Computed values

r²SCAN gives the (201) surface of Sc4Se3S (space group Cmmm) (ending in Sc over Sc2Se3S) a mean of the two principal surface stresses (tension positive) of 2.5 N/m.